DFT results

aminated monoclinic HfO2(001), with 3.8 bridging NH2 and 3.8 bridging OH per nm², reaction O-H* + MoO2Cl2 → O-MoO2Cl* + HCl at a full inhibitor layer of aniline (bound by aniline + NH2* → C6H6N* + NH3; 3.8 per nm²), less one molecule per cell,, 1.06 nm² cell / r2SCAN+rVV10 (remark: not checked against measurements; from a constrained structure, not a true saddle; the slab has a lower form; the true top may be higher) / transition-state energy (relative to the separated reactants): -0.22 eV / activation barrier (from the adsorbed state): 1.37 eV / shift of the transition-state energy by the inhibitor (inhibited less uninhibited surface, each at its best site): 0.51 eV
bare (100) face of TiN, Mo(CO)6 adsorbed on a full inhibitor layer of hexafluoroacetylacetone (enol) (bound by Hhfac → C5HO2F6* + ½ H2; 2.8 per nm²), less one molecule per cell,, A = 1.78 nm² per cell / rev-vdW-DF2//r2SCAN+rVV10 (remark: not checked against measurements; its electronic state is in doubt) / molecular adsorption energy (negative if bound): -0.11 eV
clean (110) facet of W, reaction C3H7O* → C3H7* + O* at a full inhibitor layer of isopropanol (bound by iPrOH → C3H7O* + ½ H2; 4.0 per nm²), A = 1.48 nm² per cell / RPBE//r2SCAN+rVV10 (remark: r2SCAN+rVV10 missed its lab check on layers' densities and losses; the products may lie far above their lowest places) / reaction energy (to the adsorbed products): -0.33 eV
clean (0001) facet of Ru, reaction HfCl4 → HfCl3* + Cl* at a full inhibitor layer of benzenethiol (bound by PhSH → C6H5S* + ½ H2; 1.9 per nm²), less one molecule per cell,, 1.57 nm² periodic slab, gas held at 10 Pa / transition-state theory on rev-vdW-DF2//r2SCAN+rVV10 (remark: not checked against measurements; the product can fall back, so it assumes a further step that takes 1 s; with estimated vibrations) / log10 of the net rate per site in s⁻¹, ignoring competing reactions (150 °C): -1.6 / log10 of the net rate per site in s⁻¹, ignoring competing reactions (250 °C): -1.2 / log10 of the net rate per site in s⁻¹, ignoring competing reactions (350 °C): -0.9
amorphous SiO2 with 4.1 OH per nm², reaction O-H* + Ru(EtCp)(NC4H4) → O-Ru(EtCp)* + pyrrole (Ru(EtCp)(NC4H4) = (ethylcyclopentadienyl)(pyrrolyl)ruthenium) at a full inhibitor layer of (dimethylamino)trimethylsilane (bound by SiMe3(NMe2) + H* → SiC3H9* + C2H7N; 2.8 per nm²), less one molecule per cell,, 1.45 nm² cell, gas at 10 Pa / transition-state theory on ωB97M-V//r2SCAN+rVV10 (remark: not checked against measurements; from a constrained structure, not a true saddle; one patch of a glass that a learned potential made; the slab has a lower form; the top may be a constrained point on the way into the layer; with estimated vibrations) / log10 of the net rate per site in s⁻¹, ignoring competing reactions (150 °C): -8.5 / log10 of the net rate per site in s⁻¹, ignoring competing reactions (250 °C): -6.6 / log10 of the net rate per site in s⁻¹, ignoring competing reactions (350 °C): -5.7
clean (100) facet of Cu, full inhibitor layer of butanethiol (bound by BuSH → C4H9S* + ½ H2), supercell area 1.01 nm², surface density 5.9 molecules per nm² / r2SCAN+rVV10 / diameter of the widest opening once the most weakly held molecule is removed: 1.7 Å / fraction of the surface covered by the molecules' van der Waals spheres: 1 / diameter of the widest opening: 0.0 Å / mean height of the molecules' top atoms above the surface: 7.5 Å
Mo(110), with half a layer of O in threefold hollows (2×1), reaction MoF6 → MoF5* + F*, 1.12 nm² cell, gas at 10 Pa / transition-state theory on optB88-vdW//r2SCAN+rVV10 (remark: r2SCAN+rVV10 missed its lab check on sticking probabilities; from a constrained structure, not a true saddle; includes a rearrangement of the surface; its electronic state is in doubt; the product can fall back, so it assumes a further step that takes 1 s; with estimated vibrations) / log10 of the net rate per site in s⁻¹, ignoring competing reactions (150 °C): 3.9 / log10 of the net rate per site in s⁻¹, ignoring competing reactions (250 °C): 3.3 / log10 of the net rate per site in s⁻¹, ignoring competing reactions (350 °C): 2.9 / log10 of the net rate per site in s⁻¹, ignoring competing reactions (450 °C): 1.9